Simulation summary

[transition-state theory on rev-vdW-DF2//r²SCAN+rVV10] a-Al2O3 with a surface OH coverage of 7.2 per nm², reaction Mo(cht)(CO)3 → Mo(cht)(CO)2* + CO (Mo(cht)(CO)3 = tricarbonyl(cycloheptatriene)molybdenum) at a full inhibitor layer of (dimethylamino)trimethylsilane (bound by SiMe3(NMe2) + H* → SiC3H9* + C2H7N; 2.7 per nm²), less one molecule per cell,, 10 Pa gas pressure, 1.11 nm² cell (remark: not checked against measurements; one patch of a glass that a learned potential made; the slab has a lower form; with estimated vibrations): Ea for desorption of the gaseous product (Arrhenius, 250 °C) = 0.18 eV, log10 k_des (k_des in s⁻¹) for the gaseous product at 250 °C = 12.6
[HSE06 on r²SCAN geometries] amorphous InGaZnO4 cooled from the melt at 270 K/ps, O atom (bonded to 1 In, 1 Ga and 2 Zn at 1.91 to 2.18 Å), non-defective cell, melt-quench realization 7 (remark: such values missed their lab check; a learned potential made the glass): ¹⁷O quadrupole coupling constant (C_Q) = 2.23 MHz
[r²SCAN-D4//ωB97X-D3(BJ)] the gas-phase dissociative ionization e⁻ + RhMe(CO)4 → RhMe(CO)3 + CO⁺ + 2 e⁻ (remark: not checked against measurements): thermochemical onset at 0 K = 14.65 eV
[HSE06+rVV10 on r²SCAN+rVV10 geometries] single Ti atom on suspended graphene with one C vacancy and N substituted at all 3 rim sites (remark: the same calculation in r2SCAN+rVV10 missed its lab check): −ΔE_ads at the most stable site, relative to the free atom = 5.88 eV, ETS − E_free atom for penetration through the sheet = -3.45 eV, energy at the global minimum site vs. adatom on the pristine sheet = -4.54 eV, energy change from an adatom on the pristine sheet to the transition state for crossing the sheet = -2.11 eV
[RPBE//r²SCAN+rVV10] alpha-cristobalite SiO2 (101) surface, single silanol coverage 4.9 /nm², reaction O-H* + Y(MeCp)3 → O-Y(MeCp)2* + MeCpH (first ligand exchange), in-plane supercell area 1.63 nm² (remark: r2SCAN+rVV10 missed its lab check on barriers): activation energy with respect to the adsorbed reactant = 0.62 eV, apparent activation energy (TS relative to the separated reactants) = 0.88 eV, barrier for the back reaction of the adsorbed products = 1.14 eV, Ea,overall incl. desorption (largest energy increase from any state to a later one) = 0.88 eV
[LDA on r²SCAN+rVV10 geometries] substrate-free Hf0.5Zr0.5O2 film with a thickness of 12 cation layers, cut parallel to the (001) plane of the polar Pca21 crystal, P ∥ c, alternating Hf/Zr planes, 2 H2O(ads) per face and 1 H⁺ moved (P+ face → P− face) per 26 Å² (remark: not checked against measurements; rough, as the bare film leaves this phase): ΔE per cell for H2O uptake by the bare film (ΔE < 0 is favorable) = -8.852 eV
[transition-state theory on optB88-vdW//r²SCAN+rVV10 (no better than guessing on published processes)] clean molybdenum (110) versus OH-terminated amorphous SiO2 (4.1 OH/nm²), initial uptake of tricarbonyl(trimethylenemethane)ruthenium after the inhibitor pyridine (100 Pa; a full layer wherever it stays), at 10 Pa precursor (remark: r2SCAN+rVV10 missed its lab check on sticking probabilities; first steps on ideal surfaces, not a film's selectivity; one patch of a glass that a learned potential made; the limits are for a further step that takes 1 s or no time; the reference surface relaxed to a lower form; the slab has a lower form; this approach missed its lab check on selectivity; uptake on Mo(110) may be too high): lower limit of log10 of the uptake-rate ratio Mo(110)/SiO2 at 250 °C = -20.5, lower limit of log10 of the uptake-rate ratio Mo(110)/SiO2 at 350 °C = -17.4, upper limit of the common logarithm of the uptake rate on Mo(110) divided by that on SiO2, 250 °C = -18.3, upper limit of the common logarithm of the uptake rate on Mo(110) divided by that on SiO2, 350 °C = -13.5
[binary-encounter-Bethe (BEB) theory on Hartree-Fock orbitals with an ωB97M-V threshold] gaseous SnH2Br2, name: dibromodihydridotin (remark: not checked against measurements): electron collisional ionisation rate coefficient in a Maxwellian plasma with kT_e = 2 eV = 3.6e-16 m³/s, electron collisional ionisation rate coefficient in a Maxwellian plasma with kT_e = 3 eV = 3.2e-15 m³/s, electron collisional ionisation rate coefficient in a Maxwellian plasma with kT_e = 5 eV = 2.1e-14 m³/s, electron collisional ionisation rate coefficient in a Maxwellian plasma with kT_e = 10 eV = 1e-13 m³/s
[PBEsol ΔSCF on r²SCAN+rVV10 geometries] clean NiAl(110), O atom (bonded to C, and to Al of the surface) of intact adsorbed COS, surface coverage 1.08 nm⁻² (remark: its lab check passed, but had no case like this; at best metastable, as a reacted form is lower): BE(O 1s) relative to the Fermi edge with single-line experimental calibration = 530.93 eV
[ωB97X-D3(BJ)] gaseous IrF5⁻, doublet, anion of: iridium pentafluoride: net Hirshfeld charge on the Ir atom = 0.54 e, lowest F Hirshfeld atomic charge = -0.32 e, most positive Hirshfeld charge on a single F atom = -0.25 e, unpaired spin population on iridium from Hirshfeld analysis = 0.76, minimum Hirshfeld atomic spin population ρs(F) = -0.01, most positive spin population of an individual fluorine atom from Hirshfeld analysis = 0.06
[B2GP-PLYP-D3(BJ)//ωB97X-D3(BJ)] gaseous RhCp(CNMe), name: (cyclopentadienyl)(methyl isocyanide)rhodium (remark: not checked against measurements; a ground state's spin is unsure; spin-contaminated): adiabatic electron affinity Eea = 1.28 eV
[transition-state theory on ωB97M-V//r²SCAN+rVV10] bare amorphous HfO2 surface, tetrakis(dimethylamido)hafnium adsorbed, in-plane cell area 1.19 nm² (remark: not checked against measurements; one patch of a glass that a learned potential made; the adsorbed molecule has a nearly broken bond): Arrhenius activation energy of molecular desorption at 250 °C = 4.00 eV, base-10 logarithm of the rate constant for desorption of the intact molecule in s⁻¹ at 150 °C = -24.4, base-10 logarithm of the rate constant for desorption of the intact molecule in s⁻¹ at 250 °C = -15.2, base-10 logarithm of the rate constant for desorption of the intact molecule in s⁻¹ at 350 °C = -9.1, base-10 logarithm of the rate constant for desorption of the intact molecule in s⁻¹ at 450 °C = -4.6
[ωB97M-V/C-PCM//B3LYP-D4] the aqueous cleavage of the Si-O bond of SiF2-O in the ring SiF2O(SiH2O)3 (a cluster model of SiO2) by HF with H3O⁺, 3 further explicit waters, etchant at 1 mol/L, its parts already together, associative path (remark: this method missed its lab check): complexation free energy at 25 °C (reactant complex minus separated reactants) = 43.6 kJ/mol, ΔG‡(TS1) vs. separated reactants (Si–F formation + H transfer, 25 °C) = 74.4 kJ/mol, Gibbs free energy of the first intermediate (adduct) relative to the separated reactants at 25 °C = 64.8 kJ/mol, ΔG(IM2) relative to isolated reactants (adduct, T = 25 °C) = 59.1 kJ/mol, Gibbs free energy of the third intermediate (adduct) relative to the separated reactants at 25 °C = 60.3 kJ/mol, G(product complex) − G(separated reactants) at 25 °C = 55.6 kJ/mol
[HSE06-D3(BJ)//r²SCAN+rVV10] Si(111) covered by 1 ML H (one per top Si atom), etch step (*Si)3SiH + HF(g) + H2O(g) → (*Si)3SiF + H2(g) + H2O(g) (HF replacing H, with H2O as the proton's relay), 1.15 nm² slab cell (remark: not checked against measurements): E_ads of both molecules together before reaction (negative if bound) = -0.63 eV, ΔE_rxn (separated reactants → separated products) = -0.84 eV, energy of the adsorbed products relative to the separated reactants, before desorption = -1.12 eV, desorption energy (E_des) of both product molecules = 0.28 eV
[ωB97M-V//ωB97X-D3(BJ)] entrance-channel complex of the gas-phase Al(CH3)2Cl + HCOOH → Al(HCOO)(CH3)Cl + CH4 protolysis, 2S+1 = 1 (remark: not checked against measurements): relative enthalpy at 298 K (vs. separated reactants) = -111.6 kJ/mol
[PBE0-D3(BJ)/SMD//B3LYP-D4] reaction SiF2(SiH3)2 + HOCl → HCl + SiF2(SiH3)(OSiH3) in aqueous solution, purely implicit solvation in pure water, undissociated molecules at 1 M (remark: checked against only a few measurements): reaction Gibbs energy ΔrG at 25 °C = -440.1 kJ/mol
[PBE0-D3(BJ)/SMD//B3LYP-D4] aqueous etch step in which H2O, aided by the F⁻ ion, breaks the Ge-Si bond of the SiGe model cluster Ge(SiH3)(OH)2-SiH3, microsolvated by 3 extra waters, 1 mol/L etchant, associative route (remark: this method missed its lab check; ωB97M-V's barriers for Ge and SiGe are far above those from measured etch rates): ΔG‡ at 25 °C (maximum rise in G from the reactants or any prior minimum) = 127.9 kJ/mol, log10 of the Eyring rate constant per bond (s⁻¹) at 25 °C and 1 M etchant = -9.6
[PBE0-D3(BJ)] gas-phase reaction Sn(OiPr)4 → SnH(OiPr)3 + Me2CO (remark: not checked against measurements): ΔH_298K for the reaction = 82.3 kJ/mol, ΔS_rxn at 298 K and 1 bar = 218 J/(mol K)
[ωB97M(2) with measured sublimation enthalpies and rev-vdW-DF2's formation energy of the solid] reaction RhCp(CO)2(g) + 2 Al(C2H5)3(g) → RhAl(s) + AlCp(g) + 6 C2H4(g) + 2 CO(g) + 3 H2(g) (remark: the same calculation in ωB97M-V missed its lab check): change in enthalpy on reaction, ΔH, at 298 K = 4.49 eV
[r²SCAN + Boltzmann transport with a constant mean free path] Li2AuSn2 (I4_1/amd), geometry optimized at the r²SCAN level (remark: this method missed its lab check): weak-field ordinary Hall coefficient at 295 K with the magnetic field along the a axis = 7.57 ×10⁻¹⁰ m³/C, ordinary part of the weak-field Hall coefficient at 295 K for H//c (RH < 0 if electron-like) = 3.04 ×10⁻¹⁰ m³/C, direction-averaged initial slope dρ_H/dB of the ordinary Hall resistivity at 295 K (negative if electron-like) = 6.06 ×10⁻¹⁰ m³/C
[PBEsol on r²SCAN geometries] initially bare Ru(0001), then modified (added Cl: 4.0 per nm²), recoil ejection of Cl from the surface, kick along the outward normal to the Cl atom, which has 3 Cl-Ru bonds to the surface and is outermost, 0.76 nm² cell at 0 K (remark: the same calculation in r2SCAN missed its lab check on differences between elements' cohesive energies): energy cost of removing a neutral chlorine atom with all atomic positions fixed = 4.28 eV
[DFT (r2SCAN)] antiperovskite Y3SnC, geometry optimized at the r²SCAN level: Sharvin conductance per unit area through the (001) plane = 0.352 ×10¹⁵ S/m², Sharvin conductance per unit area through the (110) plane = 0.324 ×10¹⁵ S/m², Sharvin conductance per unit area through the (111) plane = 0.319 ×10¹⁵ S/m²
[DFT (r2SCAN)] 4H-SiC (P63mc), Gd on Si's site, on the 2a site with 4 C neighbours at a mean 1.88 Å (remark: the spin is unsure): non-4f unpaired-electron count for net charge +1 = 2, non-4f unpaired-electron count for net charge 0 = 1, non-4f unpaired-electron count for net charge -1 = 0.0
[harmonic transition-state theory on rev-vdW-DF2] reaction CN* → C* + N* on Si-terminated CoSi2(111) precovered with 16.1 Si per nm², slab cell with a surface area of 1.12 nm² (remark: this method missed its lab check on clean surfaces' barriers; the saddle has no imaginary mode on a rigid slab; the surface itself rearranges): 200 °C forward rate constant, log10(k/s⁻¹) = -7.2, 300 °C forward rate constant, log10(k/s⁻¹) = -4.0, 400 °C forward rate constant, log10(k/s⁻¹) = -1.8
[hybrid DFT (HSE06)] N on O's site in amorphous In-Zn oxide (In:Zn = 2:1), mean over 3 sites with 4 In around the replaced O (remark: a learned potential made the glass; not checked against measurements, and a related check on crystals missed; the sites that gave a value needn't be typical): reaction energy for filling the oxygen vacancy with ½N2 (charge state 0 → -1, Fermi level at the CBM, negative if favorable) = 1.68 eV
[scalar-relativistic r²SCAN] pair of neutral Ar and K atoms in vacuum, screened-to-unscreened ratio of the internuclear potential, for the lowest state found (remark: not checked against measurements): Coulomb screening function at an internuclear distance of 1 Å = 0.0194, Coulomb screening function at an internuclear distance of 1.1 Å = 0.0150, Coulomb screening function at an internuclear distance of 1.2 Å = 0.0120, Coulomb screening function at an internuclear distance of 1.3 Å = 0.00975, Coulomb screening function at an internuclear distance of 1.4 Å = 0.00774, Coulomb screening function at an internuclear distance of 1.5 Å = 0.00610
[RPBE//rev-vdW-DF2] hydrogen adatom on the (100) face of TiN with both nitrogen and titanium in the terminating layer (remark: the same calculation in rev-vdW-DF2 missed its lab check): E_f [reference species: H2(g)] = 0.31 eV
[DFT (r2SCAN)] amorphous phase of In-Ga-Zn-O with 1:1:2 cation stoichiometry, O atom (bonded to 1 In, 1 Ga and 1 Zn; 3.08 Å from the defect) at interstitial H (charge +1; as a hydroxyl; nearest metals Zn at 2.3 Å, Zn at 2.5 Å, Ga at 2.5 Å, In at 2.9 Å and Ga at 3.0 Å) (remark: such values missed their lab check; a learned potential made the glass): ¹⁷O quadrupole coupling constant (C_Q) = 6.00 MHz, ηQ = 0.12
[rev-vdW-DF2] CHCHC(ads) on Al3Ta(110) with Al termination: Bader charge on the adsorbate (net) = -2.74 e, ΔΦ_ads at an area of 1.4 nm² per adsorbate = 0.03 eV, wavenumber of the stiffest harmonic adsorbate mode = 2959 1/cm
[r²SCAN on r²SCAN+rVV10 geometries] clean MgO(100), F atom (bonded to W, and to Mg of the surface; one of 4 alike) of intact adsorbed WF6, surface coverage 0.71 nm⁻² (remark: a bond of the surface opens): net Bader charge of the fluorine atom in the ground state = -0.68 e
[r²SCAN on r²SCAN+rVV10 geometries] a free-standing (111) film of 5 cation layers cut from cubic P-43m ZrO2, at +1.5% biaxial strain, bare, held to its symmetry (remark: not checked against measurements; keeps its phase only while its symmetry is held): E_surf (mean of both faces, relative to the equally strained crystal) = 1.28 J m-2, E_rel (ref. bulk m-phase, P21/c, at zero strain) = 491.4 meV per cation, magnitude of the vacuum-level offset between the two faces = 0.08 eV
[r²SCAN+rVV10] β-Si3N4(0001) with 6.0 NH2 and 6.0 NH per nm², band of the rock of CH3 bonded to N (mixed with the antisymmetric deformation of CH3 bonded to N; the highest in wavenumber of 4 such; one mode per cell) at the reacting site after the step N-H* + SiMe2(NMe2)2 → N-SiMe2(NMe2)* + HNMe2, 1.5 nm² cell (remark: not checked against measurements; the product may have lower forms): surface-normal component of the infrared intensity per cell = 11 km/mol